Compound & Space group & System & Method & Remark & Formation energy [eV] \\
\hline
Ti10ZnSb5 & C2 & neutral Sb vacancy (next to 10 Ti), 32-atom cell, from the pure elements & DFT-PBEsol & - & 4.11 \\
ordered Mg$_{1.5}$Zn$_{1.5}$La & R3m, no. 160 & neutral La on the Mg site (next to 4 La, 4 Mg and 6 Zn), vs. pure elements, 32 atoms/cell & DFT-HSE06 & doubtful: it includes the strain energy of another functional's geometry & 1.33 \\
WFePd$_{6}$ & P4/mmm, no. 123 & neutral vacancy on the Pd sublattice (next to 4 Fe and 8 Pd), vs. pure elements, 32 atoms/cell & DFT-r2SCAN & doubtful: the run may have ended in a false, metastable or unconverged electronic or spin state & 1.57 \\
Cs$_{4}$Ag$_{2}$PBi & Amm2, no. 38 & neutral Bi self-interstitial, vs. pure elements, 32 atoms/cell & DFT-HSE06 & doubtful: it includes the strain energy of another functional's geometry & 1.36 \\
CaY$_{6}$Se$_{8}$ & Fm$\bar{3}$m, no. 225 & neutral B interstitial defect, vs. pure elements, 60 atoms/cell & DFT-r2SCAN & doubtful & 2.17 \\
WMoSSe$_{3}$ & Pmm2, no. 25 & neutral S on the Se site (site 2 of 3), vs. pure elements, 48 atoms/cell & DFT (LDA) & doubtful: it includes the strain energy of another functional's geometry & -0.72 \\
VCuZn6 & P4/mmm & neutral V vacancy, 32-atom cell, from the pure elements & DFT-r2SCAN & doubtful & -0.12 \\
Sc$_{4}$AsTe$_{4}$ & C2/m, no. 12 & neutral vacancy on the Te sublattice (5-fold site), vs. pure elements, 27 atoms/cell & PET-MAD-S 1.6 (machine-learned potential) & - & 3.82 \\
Ta$_{2}$W$_{2}$Se$_{7}$Te & Pm, no. 6 & neutral vacancy on the W sublattice (next to 4 Se and 2 Te), vs. pure elements, 24 atoms/cell & r2SCAN+rVV10 & - & 2.49 \\
CdSiAs$_{2}$ & P$\bar{4}$m2, no. 115 & neutral vacancy on the As sublattice, vs. pure elements, 32 atoms/cell & DFT-PBEsol & - & 0.89 \\
SrTeO$_{4}$ & I4$_{1}$/a, no. 88 & neutral vacancy on the O sublattice, vs. pure elements, 24 atoms/cell & TM & doubtful: it includes the strain energy of another functional's geometry & 1.37 \\
Sc$_{6}$InAlN$_{8}$ & P$\bar{4}$2m, no. 111 & neutral vacancy on the Sc sublattice (site 2 of 3), vs. pure elements, 32 atoms/cell & DFT-r2SCAN & doubtful: the cell, or its vacuum, may be too small for this result & 9.54 \\
ordered Ge$_{0.875}$Si$_{0.125}$ & P$\bar{4}$m2, no. 115 & neutral vacancy on the Ge sublattice (site 3 of 4), Si-rich case, periodic cell with 32 atoms & DFT-r2SCAN & doubtful & 2.77 \\
Sr$_{2}$TiPd$_{3}$As$_{4}$ & P$\bar{4}$m2, no. 115 & neutral Ti on the Pd site (5-fold site), vs. pure elements, 40 atoms/cell & DFT-HSE06 & doubtful: it includes the strain energy of another functional's geometry & 1.04 \\
LiFeSiO$_{4}$ & Pc, no. 7 & neutral vacancy on the O sublattice (site 2 of 4), vs. pure elements, 28 atoms/cell & DFT-r2SCAN & - & 5.35 \\
Hf$_{5}$TiC$_{2}$N$_{4}$ & P$\bar{3}$m1, no. 164 & neutral vacancy on the N sublattice (site 2 of 2), vs. pure elements, 36 atoms/cell & DFT-PBEsol & - & 3.38 \\